Computed values

[HSE06] AlN, antimony on the nitrogen site (Sb_N), net spin 1 μB at charge +5 and 0 μB at charge +4, in a metastable form at charge +4 (remark: one charge is never the lowest (negative U); the spin is unsure; an unsure charge correction): E(+5/+4) - E_VBM = 0.87 eV, E_CBM - E(+5/+4) = 4.72 eV
[HSE06] monoclinic ZrO2 [P21/c], Ir on Zr's site, net spin 1 μB at charge -4 and 0 μB at charge -5 (remark: it has rearranged away from the named sites; one charge is never the lowest (negative U)): E(-4/-5) - E_VBM = 4.37 eV, E_CBM - E(-4/-5) = 0.92 eV
[DD-r2SCAN] β-Si3N4 [P63/m], vacancy–carbon defect pair (V_N–C_Si), on the N site with 3 Si neighbours at a mean 1.73 Å, net spin 0 μB at charge +1 and 1 μB at charge 0: E(+1/0) - E_VBM = 3.55 eV, E_CBM - E(+1/0) = 3.40 eV
[r²SCAN] HfZrO4 [Pc], tantalum–fluorine defect pair (Ta_Hf–F_O), an ordered alloy, in its lowest form at each charge (remark: the pair may not be bound; its two charges lie on unlike sites or axes; not checked against measurements): E(+2/+1) - E_VBM = 3.73 eV, pressure derivative of the (+2/+1) level position above the valence-band maximum = 1 meV/GPa, pressure coefficient of EC − ε(+2/+1) = 12 meV/GPa
[r2SCAN with HSE06 band edges + a hydrogenic model with r2SCAN's band mass] InN, rhenium on the indium site (Re_In) (remark: an unsure finite-size correction; spin-orbit coupling matters here, and is left out; less sure for a partly filled d or f shell; this method missed its lab check): E(+4/+3) - E_VBM = 0.59 eV, E_CBM - E(+4/+3) = 0.09 eV, E(+3/+2) - E_VBM = 0.63 eV, E_CBM - E(+3/+2) = 0.05 eV, E(+2/+1) - E_VBM = 0.66 eV, E_CBM - E(+2/+1) = 0.02 eV
[r2SCAN with HSE06 band edges] Al8SbAs7 [F-43m], chromium on the aluminum site (Cr_Al), an ordered alloy, on the 16e site with 3 As + 1 Sb neighbours at a mean 2.49 Å (remark: less sure for a partly filled d or f shell; this method missed its lab check): E(+1/0) - E_VBM = 0.45 eV, E_CBM - E(+1/0) = 1.21 eV, E(0/-1) - E_VBM = 1.17 eV, E_CBM - E(0/-1) = 0.48 eV
[dielectric-dependent range-separated hybrid r2SCAN] NO substituting for Se in freestanding single-layer InSe (remark: such values missed their lab check): E(+1/0) - E_VBM = 1.02 eV, E_CBM - E(+1/0) = 2.16 eV, CTL (+1/0) w.r.t. vacuum = -5.92 eV, E(0/-1) - E_VBM = 1.61 eV, E_CBM - E(0/-1) = 1.57 eV, CTL (0/-1) w.r.t. vacuum = -5.34 eV
[DD-RSH-CAM] wurtzite BeO, gold on the beryllium site (Au_Be) (remark: spin-orbit coupling matters here, and is left out; less sure for a partly filled d or f shell; the host's gap may be too wide; this method missed its lab check): E(-1/-3) - E_VBM = 9.51 eV, E_CBM - E(-1/-3) = 2.15 eV
[r²SCAN] wurtzite GaN [P63mc], Al on Ga's site next to a vacancy of N, net spin 1 μB at charge +2 and 0 μB at charge +1 (remark: one charge is never the lowest (negative U); the pair isn't bound at some charges; one charge would lose its carrier to a band; this method missed its lab check): E(+2/+1) - E_VBM = -0.07 eV, E_CBM - E(+2/+1) = 2.44 eV
[HSE06] InAl3As4 [P-43m], carbon on the aluminum site (C_Al), an ordered alloy (remark: a charge may not be stable; this method missed its lab check): E(-1/-2) - E_VBM = 2.00 eV, E_CBM - E(-1/-2) = 0.16 eV
[HISS] α-Al2O3, vacancy–germanium defect pair (V_O–Ge_Al), net spin 0 μB at charge -1 and 1 μB at charge -2 (remark: this method missed its lab check): E(-1/-2) - E_VBM = 7.10 eV, E_CBM - E(-1/-2) = 2.35 eV
[rev-vdW-DF2] (OH2)_S in free-standing monolayer 2H-MoS2 (remark: the same atoms are lower as another defect; such values missed their lab check): E(+2/+1) - E_VBM = 0.11 eV, E_CBM - E(+2/+1) = 1.62 eV, CTL (+2/+1) w.r.t. vacuum = -6.05 eV, E(+1/0) - E_VBM = 0.32 eV, E_CBM - E(+1/0) = 1.40 eV, CTL (+1/0) w.r.t. vacuum = -5.84 eV